Crystal, Symmetry, Functional, Remark, Energy of mixing from Sc and La in the P63/mmc structure [meV/atom]
La7Sc, P-6m2, vdW-DF-C09, doubtful: it includes the strain energy of another functional's geometry, 16.00